Relaxed structures from a DFT study of In at the coincidence interface of Mo(110) with Ta-terminated WC-type TaN(0001)

They can include metastable forms and reference structures, such as a clean host or a free molecule. Learned potentials proposed many of the starting structures, and made any amorphous part.

A periodic cell (InMo89N42Ta56), relaxed in r2SCAN with the first 43 atoms held:
188
Lattice="0 7.7175 0 -13.6428 0 0 -0.8689 -1.413 24.5561" pbc="T T T"
Mo -1.758 2.197 0.004
N -2.921 0.584 20.647
N -0.978 2.755 20.648
N -3.889 3.339 20.65
N -1.952 5.534 20.647
N -7.773 -1.166 20.66
N -10.701 -0.664 20.681
N -13.643 -0.034 20.654
N -5.828 1.098 20.654
N -8.746 1.564 20.668
N -11.68 2.104 20.679
N -6.8 3.826 20.656
N -9.723 4.302 20.677
N -12.662 4.89 20.669
N -4.857 6.083 20.653
Ta -3.247 -0.994 22.13
Ta -6.16 -0.54 22.134
Ta -9.056 -0.163 22.14
Ta -11.999 0.39 22.127
Ta -1.297 1.133 22.113
Ta -4.219 1.757 22.135
Ta -7.124 2.152 22.134
Ta -10.029 2.562 22.143
Ta -12.984 3.204 22.12
Ta -2.275 3.939 22.121
Ta -5.192 4.478 22.135
Ta -8.088 4.849 22.136
Ta -11.01 5.319 22.138
Ta -13.963 6.031 22.116
Mo -5.319 0.777 24.472
Mo -13.533 0.854 24.507
Mo -8.064 0.914 24.455
Mo -10.793 0.975 24.521
Mo -3.522 3.332 24.538
Mo -14.448 3.413 24.513
Mo -6.231 3.389 24.458
Mo -11.696 3.512 24.545
Mo -8.98 3.528 24.464
Mo -4.416 5.9 24.501
Mo -12.614 6.034 24.532
Mo -7.147 6.01 24.453
Mo -1.721 5.962 24.546
Mo -9.89 6.125 24.488
Mo -8.099 1.014 2.141
Mo -5.384 0.986 2.135
Mo -6.289 3.568 2.129
Mo -7.196 6.153 2.135
Mo -13.558 0.989 2.212
Mo -10.832 1.019 2.182
Mo -2.655 0.97 2.178
Mo -3.571 3.546 2.162
Mo -11.747 3.587 2.196
Mo -9.007 3.591 2.159
Mo -0.825 3.55 2.201
Mo -12.655 6.147 2.216
Mo -4.477 6.124 2.151
Mo -1.74 6.115 2.185
Mo -9.918 6.166 2.167
Mo -12.647 2.289 4.409
Mo -9.91 2.299 4.392
Mo -7.2 2.293 4.38
Mo -4.478 2.277 4.379
Mo -1.754 2.281 4.395
Mo -2.658 4.848 4.396
Mo -13.563 4.86 4.407
Mo -10.82 4.865 4.403
Mo -8.099 4.867 4.382
Mo -5.388 4.855 4.377
Mo -11.732 7.436 4.406
Mo -9.008 7.442 4.396
Mo -6.294 7.433 4.378
Mo -3.571 7.42 4.383
Mo -0.837 7.432 4.405
Mo -13.563 1.011 6.615
Mo -10.818 1.018 6.627
Mo -8.099 1.007 6.638
Mo -5.385 0.996 6.626
Mo -2.651 0.998 6.625
Mo -11.729 3.581 6.628
Mo -6.289 3.568 6.629
Mo -3.572 3.574 6.613
Mo -0.827 3.575 6.617
Mo -7.195 6.146 6.634
Mo -4.479 6.143 6.617
Mo -12.642 6.156 6.615
Mo -9.906 6.154 6.632
Mo -1.748 6.154 6.615
Mo -9.019 3.586 6.653
Mo -3.563 -0.303 8.834
Mo -0.814 -0.288 8.844
Mo -11.7 -0.201 8.789
Mo -12.652 2.317 8.842
Mo -4.477 2.261 8.845
Mo -1.751 2.286 8.801
Mo -2.656 4.84 8.818
Mo -13.585 4.858 8.792
Mo -8.991 -0.258 8.877
Mo -6.288 -0.3 8.872
Mo -9.896 2.318 8.88
Mo -7.191 2.289 8.886
Mo -5.384 4.844 8.857
Mo -10.834 4.91 8.886
Mo -8.087 4.86 8.879
Mo -2.672 0.974 11.039
Mo -3.578 3.485 11.022
Mo -5.37 0.894 11.088
Mo -8.086 1.017 11.132
Mo -13.595 1.142 11.055
Mo -10.842 1.105 11.089
Mo -6.266 3.498 11.116
Mo -11.713 3.634 11.054
Mo -9.01 3.615 11.125
Mo -0.833 3.609 11.075
Mo -4.472 6.044 11.059
Mo -7.178 6.104 11.124
Mo -1.826 6.146 11.089
Mo -9.841 6.223 11.098
In -12.621 6.259 11.084
Ta -11.002 5.304 13.438
Ta -6.166 -0.499 13.458
Ta -9.059 -0.134 13.451
Ta -11.998 0.379 13.47
Ta -1.294 1.073 13.481
Ta -4.223 1.762 13.462
Ta -7.129 2.194 13.46
Ta -10.029 2.568 13.455
Ta -12.987 3.155 13.479
Ta -2.285 3.895 13.479
Ta -5.197 4.504 13.457
Ta -8.092 4.879 13.459
Ta -13.994 5.967 13.497
Ta -3.261 6.709 13.474
N -10.696 -0.664 14.913
N -13.646 -0.061 14.933
N -2.928 0.575 14.948
N -5.831 1.11 14.943
N -8.745 1.575 14.933
N -11.676 2.087 14.913
N -0.98 2.728 14.94
N -3.895 3.339 14.947
N -6.801 3.84 14.941
N -9.724 4.312 14.919
N -12.658 4.855 14.924
N -4.863 6.088 14.944
N -7.774 6.565 14.935
N -1.953 5.519 14.951
Ta -10.059 2.678 16.35
Ta -11.034 5.43 16.345
Ta -6.165 -0.569 16.355
Ta -9.084 -0.068 16.351
Ta -12.009 0.471 16.351
Ta -1.293 1.074 16.358
Ta -4.218 1.653 16.358
Ta -7.137 2.172 16.355
Ta -12.984 3.242 16.355
Ta -2.269 3.846 16.36
Ta -5.191 4.405 16.357
Ta -8.111 4.91 16.353
Ta -13.957 6.015 16.357
Ta -3.244 6.612 16.36
N -10.707 -0.626 17.795
N -13.633 -0.045 17.796
N -2.916 0.546 17.797
N -5.837 1.083 17.799
N -8.759 1.591 17.798
N -11.682 2.135 17.796
N -0.966 2.729 17.797
N -3.89 3.304 17.799
N -6.81 3.825 17.799
N -9.734 4.339 17.797
N -12.657 4.903 17.795
N -1.94 5.498 17.799
N -4.864 6.055 17.799
N -7.784 6.566 17.798
Ta -3.242 -1.102 19.239
Ta -6.163 -0.573 19.24
Ta -9.085 -0.072 19.243
Ta -12.008 0.481 19.241
Ta -1.292 1.083 19.236
Ta -4.216 1.654 19.24
Ta -7.136 2.166 19.241
Ta -10.059 2.677 19.245
Ta -12.983 3.253 19.24
Ta -2.268 3.853 19.237
Ta -5.19 4.402 19.24
Ta -8.11 4.904 19.242
Ta -11.034 5.433 19.244
Ta -13.959 6.027 19.239

A periodic cell (InMo89N42Ta56), relaxed in r2SCAN with the first 43 atoms held:
188
Lattice="0 7.7175 0 -13.6428 0 0 -0.8689 -1.413 24.5561" pbc="T T T"
Mo -1.758 2.197 0.004
N -2.921 0.584 20.647
N -0.978 2.755 20.648
N -3.889 3.339 20.65
N -1.952 5.534 20.647
N -7.773 -1.166 20.66
N -10.701 -0.664 20.681
N -13.643 -0.034 20.654
N -5.828 1.098 20.654
N -8.746 1.564 20.668
N -11.68 2.104 20.679
N -6.8 3.826 20.656
N -9.723 4.302 20.677
N -12.662 4.89 20.669
N -4.857 6.083 20.653
Ta -3.247 -0.994 22.13
Ta -6.16 -0.54 22.134
Ta -9.056 -0.163 22.14
Ta -11.999 0.39 22.127
Ta -1.297 1.133 22.113
Ta -4.219 1.757 22.135
Ta -7.124 2.152 22.134
Ta -10.029 2.562 22.143
Ta -12.984 3.204 22.12
Ta -2.275 3.939 22.121
Ta -5.192 4.478 22.135
Ta -8.088 4.849 22.136
Ta -11.01 5.319 22.138
Ta -13.963 6.031 22.116
Mo -5.319 0.777 24.472
Mo -13.533 0.854 24.507
Mo -8.064 0.914 24.455
Mo -10.793 0.975 24.521
Mo -3.522 3.332 24.538
Mo -14.448 3.413 24.513
Mo -6.231 3.389 24.458
Mo -11.696 3.512 24.545
Mo -8.98 3.528 24.464
Mo -4.416 5.9 24.501
Mo -12.614 6.034 24.532
Mo -7.147 6.01 24.453
Mo -1.721 5.962 24.546
Mo -9.89 6.125 24.488
Mo -8.098 1.005 2.145
Mo -5.381 0.976 2.134
Mo -6.288 3.56 2.132
Mo -7.191 6.143 2.131
Mo -4.477 6.114 2.149
Mo -13.558 0.979 2.215
Mo -10.832 1.011 2.177
Mo -2.657 0.96 2.174
Mo -3.566 3.536 2.168
Mo -0.824 3.539 2.198
Mo -11.744 3.575 2.199
Mo -9.004 3.582 2.155
Mo -12.651 6.135 2.211
Mo -1.737 6.106 2.187
Mo -9.915 6.156 2.168
Mo -12.642 2.268 4.405
Mo -9.909 2.277 4.396
Mo -7.19 2.273 4.375
Mo -4.475 2.26 4.378
Mo -1.743 2.261 4.404
Mo -13.561 4.841 4.404
Mo -10.818 4.847 4.402
Mo -8.098 4.848 4.388
Mo -5.382 4.839 4.378
Mo -2.657 4.829 4.391
Mo -11.728 7.415 4.408
Mo -9 7.427 4.384
Mo -6.29 7.417 4.377
Mo -3.564 7.4 4.385
Mo -0.838 7.41 4.398
Mo -13.549 0.974 6.617
Mo -10.813 0.981 6.629
Mo -8.106 0.982 6.649
Mo -5.375 0.965 6.624
Mo -2.655 0.974 6.614
Mo -6.282 3.542 6.63
Mo -3.563 3.545 6.616
Mo -11.726 3.557 6.618
Mo -8.991 3.551 6.627
Mo -0.827 3.552 6.615
Mo -12.645 6.129 6.615
Mo -9.902 6.133 6.628
Mo -7.186 6.121 6.633
Mo -4.471 6.112 6.621
Mo -1.731 6.116 6.628
Mo -11.729 -0.294 8.849
Mo -3.555 -0.348 8.841
Mo -0.835 -0.319 8.802
Mo -12.665 2.247 8.797
Mo -4.467 2.232 8.847
Mo -1.736 2.237 8.81
Mo -2.642 4.807 8.827
Mo -10.782 4.905 8.79
Mo -8.977 -0.297 8.879
Mo -6.277 -0.326 8.875
Mo -7.172 2.245 8.872
Mo -9.914 2.293 8.889
Mo -13.54 4.826 8.854
Mo -8.076 4.843 8.878
Mo -5.373 4.806 8.86
Mo -2.662 0.893 11.023
Mo -3.561 3.444 11.035
Mo -5.35 0.866 11.098
Mo -13.547 1.005 11.059
Mo -10.787 1.014 11.065
Mo -8.086 0.967 11.125
Mo -6.256 3.461 11.115
Mo -0.903 3.529 11.101
In -11.694 3.641 11.082
Mo -8.917 3.579 11.108
Mo -4.459 5.994 11.064
Mo -7.163 6.087 11.128
Mo -1.746 6.098 11.065
Mo -12.667 6.249 11.051
Mo -9.926 6.185 11.103
Ta -10.042 2.582 13.438
Ta -6.17 -0.507 13.458
Ta -9.066 -0.145 13.454
Ta -12.011 0.398 13.471
Ta -1.316 1.116 13.477
Ta -4.231 1.772 13.457
Ta -7.134 2.179 13.458
Ta -13.023 3.2 13.495
Ta -2.293 3.938 13.482
Ta -5.202 4.506 13.457
Ta -8.1 4.878 13.452
Ta -11.029 5.359 13.474
Ta -13.969 6.011 13.487
Ta -3.259 6.724 13.467
N -10.707 -0.655 14.916
N -13.65 -0.038 14.935
N -2.93 0.591 14.945
N -5.836 1.113 14.94
N -8.759 1.583 14.921
N -11.689 2.104 14.92
N -0.983 2.757 14.948
N -3.899 3.347 14.946
N -6.808 3.841 14.936
N -9.728 4.319 14.918
N -12.675 4.895 14.935
N -4.867 6.095 14.943
N -7.78 6.568 14.935
N -1.961 5.536 14.95
Ta -10.065 2.687 16.347
Ta -6.169 -0.563 16.354
Ta -9.09 -0.06 16.35
Ta -12.015 0.488 16.354
Ta -1.299 1.089 16.359
Ta -4.223 1.662 16.356
Ta -7.143 2.176 16.352
Ta -12.987 3.256 16.359
Ta -2.274 3.859 16.362
Ta -5.197 4.41 16.355
Ta -8.116 4.915 16.351
Ta -11.039 5.44 16.354
Ta -13.966 6.033 16.36
Ta -3.25 6.623 16.358
N -10.711 -0.618 17.798
N -13.637 -0.034 17.798
N -2.92 0.553 17.797
N -5.84 1.088 17.797
N -8.763 1.597 17.796
N -11.686 2.144 17.798
N -0.968 2.738 17.799
N -3.894 3.31 17.798
N -6.814 3.829 17.797
N -9.736 4.344 17.797
N -12.661 4.912 17.8
N -1.945 5.508 17.799
N -4.867 6.06 17.797
N -7.788 6.57 17.797
Ta -3.244 -1.098 19.238
Ta -6.164 -0.571 19.24
Ta -9.086 -0.069 19.243
Ta -12.01 0.485 19.243
Ta -1.294 1.088 19.236
Ta -4.218 1.657 19.239
Ta -7.138 2.168 19.24
Ta -10.061 2.68 19.245
Ta -12.985 3.257 19.242
Ta -2.27 3.857 19.238
Ta -5.191 4.405 19.24
Ta -8.112 4.907 19.241
Ta -11.036 5.437 19.245
Ta -13.961 6.032 19.24

A periodic cell (InMo89N42Ta56), relaxed in r2SCAN with the first 43 atoms held:
188
Lattice="0 7.7175 0 -13.6428 0 0 -0.8689 -1.413 24.5561" pbc="T T T"
Mo -1.758 2.197 0.004
N -2.921 0.584 20.647
N -0.978 2.755 20.648
N -3.889 3.339 20.65
N -1.952 5.534 20.647
N -7.773 -1.166 20.66
N -10.701 -0.664 20.681
N -13.643 -0.034 20.654
N -5.828 1.098 20.654
N -8.746 1.564 20.668
N -11.68 2.104 20.679
N -6.8 3.826 20.656
N -9.723 4.302 20.677
N -12.662 4.89 20.669
N -4.857 6.083 20.653
Ta -3.247 -0.994 22.13
Ta -6.16 -0.54 22.134
Ta -9.056 -0.163 22.14
Ta -11.999 0.39 22.127
Ta -1.297 1.133 22.113
Ta -4.219 1.757 22.135
Ta -7.124 2.152 22.134
Ta -10.029 2.562 22.143
Ta -12.984 3.204 22.12
Ta -2.275 3.939 22.121
Ta -5.192 4.478 22.135
Ta -8.088 4.849 22.136
Ta -11.01 5.319 22.138
Ta -13.963 6.031 22.116
Mo -5.319 0.777 24.472
Mo -13.533 0.854 24.507
Mo -8.064 0.914 24.455
Mo -10.793 0.975 24.521
Mo -3.522 3.332 24.538
Mo -14.448 3.413 24.513
Mo -6.231 3.389 24.458
Mo -11.696 3.512 24.545
Mo -8.98 3.528 24.464
Mo -4.416 5.9 24.501
Mo -12.614 6.034 24.532
Mo -7.147 6.01 24.453
Mo -1.721 5.962 24.546
Mo -9.89 6.125 24.488
Mo -8.104 1.025 2.146
Mo -5.386 0.996 2.137
Mo -6.292 3.58 2.129
Mo -4.482 6.134 2.146
Mo -7.198 6.161 2.132
Mo -13.562 1 2.216
Mo -10.835 1.031 2.181
Mo -2.659 0.979 2.176
Mo -11.748 3.596 2.2
Mo -9.008 3.6 2.154
Mo -3.571 3.555 2.166
Mo -0.826 3.56 2.199
Mo -1.741 6.126 2.187
Mo -12.658 6.159 2.212
Mo -9.921 6.176 2.171
Mo -12.651 2.31 4.407
Mo -9.92 2.315 4.403
Mo -7.206 2.311 4.38
Mo -4.487 2.297 4.376
Mo -1.755 2.304 4.402
Mo -13.568 4.882 4.409
Mo -10.822 4.888 4.399
Mo -8.11 4.888 4.385
Mo -5.393 4.874 4.377
Mo -2.668 4.869 4.388
Mo -3.573 7.439 4.387
Mo -11.735 7.455 4.407
Mo -9.011 7.461 4.39
Mo -6.301 7.451 4.377
Mo -0.84 7.452 4.407
Mo -13.561 1.039 6.612
Mo -10.824 1.04 6.634
Mo -8.11 1.035 6.637
Mo -5.395 1.028 6.622
Mo -2.67 1.04 6.612
Mo -11.736 3.62 6.624
Mo -9.015 3.612 6.643
Mo -6.301 3.602 6.631
Mo -3.571 3.601 6.622
Mo -0.841 3.612 6.615
Mo -12.647 6.182 6.625
Mo -7.205 6.174 6.633
Mo -4.49 6.175 6.615
Mo -1.751 6.177 6.614
Mo -9.934 6.192 6.655
Mo -3.579 -0.27 8.827
Mo -0.864 -0.25 8.784
Mo -4.487 2.31 8.836
Mo -1.733 2.319 8.836
Mo -12.622 2.41 8.787
Mo -13.576 4.928 8.83
Mo -2.671 4.894 8.806
Mo -6.302 -0.257 8.868
Mo -11.757 -0.192 8.879
Mo -9.006 -0.24 8.882
Mo -7.204 2.316 8.883
Mo -9.908 2.361 8.873
Mo -10.819 4.934 8.878
Mo -8.108 4.908 8.893
Mo -5.399 4.875 8.851
Mo -3.595 3.574 11.026
Mo -4.492 6.091 11.037
Mo -12.64 6.246 11.044
Mo -5.386 0.942 11.083
Mo -8.102 1.036 11.129
Mo -2.752 1.04 11.063
Mo -10.768 1.146 11.084
In -13.553 1.156 11.087
Mo -6.286 3.528 11.107
Mo -11.76 3.735 11.073
Mo -9.012 3.667 11.134
Mo -0.885 3.76 11.064
Mo -7.189 6.141 11.126
Mo -1.758 6.225 11.079
Mo -9.937 6.265 11.122
Ta -11.962 0.318 13.441
Ta -6.16 -0.498 13.46
Ta -9.049 -0.134 13.459
Ta -1.322 1.019 13.494
Ta -4.225 1.747 13.468
Ta -7.127 2.205 13.46
Ta -10.019 2.578 13.451
Ta -12.966 3.124 13.468
Ta -2.26 3.849 13.478
Ta -5.186 4.498 13.46
Ta -8.086 4.895 13.461
Ta -10.991 5.29 13.456
Ta -13.956 5.918 13.485
Ta -3.25 6.663 13.476
N -10.688 -0.675 14.917
N -13.628 -0.108 14.928
N -5.827 1.103 14.943
N -8.739 1.572 14.935
N -11.663 2.074 14.909
N -0.972 2.701 14.934
N -3.893 3.322 14.946
N -6.795 3.837 14.943
N -9.71 4.302 14.93
N -12.645 4.834 14.911
N -1.95 5.488 14.944
N -4.858 6.078 14.947
N -7.766 6.564 14.942
N -2.92 0.556 14.95
Ta -12.003 0.46 16.344
Ta -12.977 3.223 16.349
Ta -11.027 5.419 16.349
Ta -6.158 -0.575 16.358
Ta -9.079 -0.074 16.354
Ta -1.284 1.054 16.356
Ta -4.213 1.642 16.36
Ta -7.132 2.166 16.356
Ta -10.053 2.668 16.35
Ta -2.263 3.829 16.358
Ta -5.186 4.396 16.358
Ta -8.104 4.905 16.357
Ta -13.953 5.997 16.355
Ta -3.238 6.598 16.361
N -10.704 -0.632 17.796
N -13.628 -0.055 17.793
N -2.911 0.536 17.798
N -5.833 1.078 17.8
N -8.755 1.586 17.8
N -11.678 2.125 17.793
N -0.961 2.716 17.794
N -3.886 3.296 17.798
N -6.806 3.82 17.8
N -9.729 4.332 17.799
N -12.652 4.891 17.794
N -1.937 5.487 17.797
N -4.86 6.049 17.8
N -7.78 6.561 17.801
Ta -3.24 -1.107 19.239
Ta -6.161 -0.576 19.242
Ta -9.083 -0.074 19.244
Ta -12.006 0.476 19.24
Ta -1.289 1.078 19.235
Ta -4.214 1.65 19.24
Ta -7.134 2.163 19.242
Ta -10.057 2.673 19.245
Ta -12.98 3.247 19.239
Ta -2.265 3.847 19.237
Ta -5.187 4.399 19.241
Ta -8.108 4.901 19.243
Ta -11.032 5.429 19.244
Ta -13.956 6.022 19.237

A periodic cell (InMo89N42Ta56), relaxed in r2SCAN with the first 43 atoms held:
188
Lattice="0 7.7175 0 -13.6428 0 0 -0.8689 -1.413 24.5561" pbc="T T T"
Mo -1.758 2.197 0.004
N -2.921 0.584 20.647
N -0.978 2.755 20.648
N -3.889 3.339 20.65
N -1.952 5.534 20.647
N -7.773 -1.166 20.66
N -10.701 -0.664 20.681
N -13.643 -0.034 20.654
N -5.828 1.098 20.654
N -8.746 1.564 20.668
N -11.68 2.104 20.679
N -6.8 3.826 20.656
N -9.723 4.302 20.677
N -12.662 4.89 20.669
N -4.857 6.083 20.653
Ta -3.247 -0.994 22.13
Ta -6.16 -0.54 22.134
Ta -9.056 -0.163 22.14
Ta -11.999 0.39 22.127
Ta -1.297 1.133 22.113
Ta -4.219 1.757 22.135
Ta -7.124 2.152 22.134
Ta -10.029 2.562 22.143
Ta -12.984 3.204 22.12
Ta -2.275 3.939 22.121
Ta -5.192 4.478 22.135
Ta -8.088 4.849 22.136
Ta -11.01 5.319 22.138
Ta -13.963 6.031 22.116
Mo -5.319 0.777 24.472
Mo -13.533 0.854 24.507
Mo -8.064 0.914 24.455
Mo -10.793 0.975 24.521
Mo -3.522 3.332 24.538
Mo -14.448 3.413 24.513
Mo -6.231 3.389 24.458
Mo -11.696 3.512 24.545
Mo -8.98 3.528 24.464
Mo -4.416 5.9 24.501
Mo -12.614 6.034 24.532
Mo -7.147 6.01 24.453
Mo -1.721 5.962 24.546
Mo -9.89 6.125 24.488
Mo -8.101 1.004 2.145
Mo -5.387 0.975 2.135
Mo -6.291 3.559 2.132
Mo -7.198 6.142 2.131
Mo -4.481 6.111 2.15
Mo -13.563 0.977 2.212
Mo -10.837 1.005 2.182
Mo -2.66 0.957 2.178
Mo -3.572 3.532 2.162
Mo -0.829 3.538 2.201
Mo -11.748 3.572 2.195
Mo -9.009 3.58 2.155
Mo -12.659 6.133 2.214
Mo -1.744 6.105 2.185
Mo -9.92 6.153 2.167
Mo -12.653 2.265 4.408
Mo -9.92 2.274 4.396
Mo -7.207 2.27 4.378
Mo -4.486 2.256 4.381
Mo -1.753 2.259 4.401
Mo -13.563 4.838 4.4
Mo -10.827 4.843 4.401
Mo -8.108 4.844 4.384
Mo -5.396 4.832 4.372
Mo -2.664 4.827 4.397
Mo -11.735 7.412 4.402
Mo -9.014 7.419 4.392
Mo -6.298 7.41 4.382
Mo -3.575 7.398 4.386
Mo -0.84 7.407 4.405
Mo -13.56 0.965 6.619
Mo -10.83 0.978 6.635
Mo -8.112 0.976 6.635
Mo -5.401 0.969 6.621
Mo -2.665 0.964 6.607
Mo -11.737 3.546 6.628
Mo -6.29 3.536 6.643
Mo -3.58 3.54 6.612
Mo -0.837 3.543 6.615
Mo -9.018 3.553 6.638
Mo -12.657 6.122 6.633
Mo -9.923 6.124 6.637
Mo -7.206 6.115 6.636
Mo -4.489 6.104 6.612
Mo -1.746 6.11 6.61
Mo -3.607 -0.395 8.779
Mo -11.736 -0.3 8.846
Mo -0.852 -0.312 8.842
Mo -12.65 2.277 8.831
Mo -1.726 2.262 8.786
Mo -13.559 4.83 8.806
Mo -2.645 4.798 8.826
Mo -9.013 -0.302 8.885
Mo -6.31 -0.342 8.863
Mo -4.468 2.207 8.861
Mo -9.915 2.27 8.875
Mo -7.211 2.258 8.874
Mo -8.109 4.829 8.889
Mo -5.401 4.8 8.861
Mo -10.824 4.851 8.866
Mo -3.608 3.483 11.03
Mo -11.728 3.626 11.045
Mo -1.718 5.948 11.044
Mo -12.636 6.125 11.044
Mo -13.483 0.938 11.082
Mo -5.448 0.883 11.073
In -2.669 0.851 11.094
Mo -8.099 0.992 11.129
Mo -10.826 1.075 11.079
Mo -6.274 3.486 11.113
Mo -0.849 3.484 11.088
Mo -9.014 3.604 11.125
Mo -4.449 6.008 11.066
Mo -7.188 6.08 11.124
Mo -9.922 6.214 11.109
Ta -6.166 -0.51 13.455
Ta -9.057 -0.127 13.457
Ta -11.984 0.382 13.467
Ta -1.27 1.131 13.501
Ta -4.239 1.768 13.456
Ta -7.137 2.19 13.465
Ta -10.033 2.588 13.451
Ta -12.977 3.186 13.476
Ta -2.279 3.942 13.479
Ta -5.206 4.506 13.462
Ta -8.094 4.887 13.458
Ta -11.008 5.327 13.45
Ta -13.966 6.022 13.467
Ta -3.252 6.712 13.479
N -10.698 -0.656 14.918
N -13.641 -0.031 14.93
N -5.832 1.116 14.938
N -8.747 1.582 14.931
N -11.677 2.108 14.917
N -0.974 2.758 14.945
N -3.895 3.349 14.938
N -6.803 3.843 14.941
N -9.724 4.318 14.922
N -12.659 4.889 14.918
N -1.952 5.536 14.949
N -4.862 6.096 14.942
N -7.773 6.57 14.935
N -2.93 0.589 14.954
Ta -11.034 5.441 16.349
Ta -6.163 -0.562 16.355
Ta -9.084 -0.061 16.353
Ta -12.007 0.488 16.353
Ta -1.294 1.09 16.359
Ta -4.217 1.663 16.354
Ta -7.137 2.178 16.356
Ta -10.059 2.686 16.351
Ta -12.982 3.26 16.354
Ta -2.268 3.859 16.36
Ta -5.191 4.411 16.356
Ta -8.111 4.915 16.354
Ta -13.959 6.034 16.354
Ta -3.243 6.625 16.36
N -10.707 -0.619 17.798
N -13.633 -0.033 17.796
N -2.916 0.555 17.798
N -5.835 1.088 17.797
N -8.758 1.596 17.799
N -11.682 2.145 17.797
N -0.965 2.739 17.797
N -3.89 3.31 17.796
N -6.809 3.83 17.798
N -9.733 4.344 17.798
N -12.658 4.913 17.796
N -1.94 5.509 17.796
N -4.862 6.061 17.797
N -7.783 6.57 17.798
Ta -3.242 -1.098 19.239
Ta -6.162 -0.57 19.24
Ta -9.084 -0.069 19.244
Ta -12.008 0.485 19.242
Ta -1.292 1.088 19.236
Ta -4.216 1.657 19.239
Ta -7.136 2.168 19.241
Ta -10.059 2.68 19.246
Ta -12.983 3.258 19.24
Ta -2.267 3.857 19.237
Ta -5.189 4.405 19.24
Ta -8.11 4.907 19.242
Ta -11.034 5.437 19.244
Ta -13.959 6.033 19.237
